rev-vdW-DF2//r2SCAN+rVV10 run on α-AlF3(11-20) surface, reaction Al(CO)* + CO(g) → Al(CO)2* at a top Al atom (originally bonded to 5 F), 1.39 nm² cell (remark: not checked against measurements; a state may be metastable) finished: ligand-uptake reaction energy = 0.11 eV
r²SCAN run on diamond cubic silicon, platinum substitutional neighboring an indium substitutional, net spin 1 μB at charge 0 and 0 μB at charge -1 (remark: this method missed its lab check) finished: acceptor ionization energy (0/-) = 0.56 eV, (0/-) CTL below the CBM = 0.21 eV
r²SCAN run on hexagonal gallium(III) nitride, manganese dopant on a gallium site neighboring a boron dopant on a gallium site, charge +2, Cs symmetry, local vibrational mode: the 2nd highest of 8 found about its light atoms finished: wave number within the harmonic approximation = 915 1/cm, harmonic local-mode frequency with boron-10 substituted for the defect's boron-11 atom = 945 1/cm
HSE06 run on baddeleyite-type hafnium dioxide, palladium dopant on a hafnium site, charge -1, spin 1/2, about C1 symmetry, nucleus: O with 2 Hf at 1.99 to 2.06 Å and 1 Pd at 2.22 Å, 2.22 Å from the atom with the most spin finished: isotropic hyperfine parameter a for ¹⁷O = -93.4 MHz, ¹⁷O dipolar hyperfine coupling T (A∥ = a_iso + 2T) = -20.7 MHz, ¹⁷O nuclear quadrupole coupling e²Qq/h = -2.99 MHz, quadrupolar asymmetry parameter η_Q = 0.35, spin density integrated over the atom's Voronoi cell = 0.130 electrons, l = 0 projected spin population in the atom's PAW sphere = 0.012 electrons
PBEsol (partly with r2SCAN force constants) + T-matrix and Boltzmann transport run on zinc-blende aluminium phosphide (#216), iron dopant on an aluminum site, neutral, 5 unpaired electrons, 1e20 defects/cm³ (remark: the same calculation in r2SCAN missed its lab check; leaves out scattering by the defect's spin or reorientation) finished: defect contribution to the mean phonon scattering rate at 1 THz = 0.12 ns⁻¹, defect contribution to the mean phonon scattering rate at 1.5 THz = 0.77 ns⁻¹, defect contribution to the mean phonon scattering rate at 2 THz = 3.3 ns⁻¹, defect contribution to the mean phonon scattering rate at 3 THz = 64 ns⁻¹, defect contribution to the mean phonon scattering rate at 4 THz = 63 ns⁻¹, defect contribution to the mean phonon scattering rate at 6 THz = 52 ns⁻¹
HSE06 run on beta-gallia, iron dopant on a gallium site neighboring a chlorine dopant on an oxygen site, charge +1, spin 5/2, on the O site with 3 Ga at a mean 1.91 Å and the Ga site with 6 O at a mean 2.00 Å, about C1 symmetry, nucleus: O with 3 Ga at 1.88 to 2.09 Å and 1 Fe at 2.06 Å, 2.06 Å from the atom with the most spin finished: isotropic hyperfine parameter a for ¹⁷O = -10.3 MHz, ¹⁷O dipolar hyperfine coupling T (A∥ = a_iso + 2T) = -3.05 MHz, ¹⁷O nuclear quadrupole coupling e²Qq/h = -2.72 MHz, quadrupolar asymmetry parameter η_Q = 0.40, spin density integrated over the atom's Voronoi cell = 0.091 electrons, l = 0 projected spin population in the atom's PAW sphere = 0.006 electrons
rev-vdW-DF2 run on reaction Al(CH3)(Cp)* → Al(Cp)* + CH3* on Al-terminated NiAl(100) (remark: this method puts whole depositions too far uphill; an adsorbate's ring lies on the surface, and has nearly left its metal) finished: energy change of the surface reaction, each species adsorbed on its own = -0.39 eV
HSE06 run on interstitial H in amorphous In-Ga-O with an In/Ga atomic ratio of 1/2, 180-atom sample no. 1, Fermi level at the conduction band minimum, against ½H2 (remark: a learned potential made the glass; the activation energy is too high, to judge by measurements) finished: ΔE_f(min) + ΔE_m(long-range) for charge state +1 = 0.52 eV
GGA-PBEsol run on Mn on the Mo site at the (114)[1-10] symmetric tilt grain boundary in C11b MoSi2, one solute atom per 0.81 nm² (remark: not checked against measurements; the fracture surfaces are metastable) finished: effect of solute on work of separation, per solute atom, Rice-Wang (positive = cohesion-enhancing, negative = embrittling), ground-state solute site on either fracture surface = -0.65 eV
RPBE on r2SCAN geometries run on MoC (P-6m2), Ni on Mo's site (remark: not checked against measurements) finished: dissolution energy of Ni with elemental bulk Ni and Mo as reference states = 2.90 eV
harmonic transition-state theory on optB88-vdW//rev-vdW-DF2 run on reaction OH* → H* + O* on Si-terminated IrSi(011) (axes b < a < c) precovered with 15.3 Si per nm², 1.57 nm² cell (remark: the same calculation in rev-vdW-DF2 missed its lab check on clean surfaces' barriers; the barrier may be too high, as the path starts above the reactants' lowest state; the surface itself rearranges; the layer is metastable) finished: log₁₀ of the forward rate constant k_f (s⁻¹) at 200 °C = 5.6, log₁₀ of the forward rate constant k_f (s⁻¹) at 300 °C = 6.7, log₁₀ of the forward rate constant k_f (s⁻¹) at 400 °C = 7.5
LDA run on perovskite BaZrO3:Mg,W (1 Mg_Zr + 1 W_Zr per 8 f.u.), lowest arrangement found, stress-free, space group C2/m, pseudocubic axes a ≤ b ≤ c (remark: not checked against measurements) finished: unit-cell dimension a = 4.111 Å, b-axis lattice constant = 4.111 Å, c lattice parameter = 4.128 Å, formula-unit volume = 69.75 Å^3, average M–X–M angle between connected octahedra = 172.4 degrees, greatest deviation of any interaxial angle from 90° = 0.1 degrees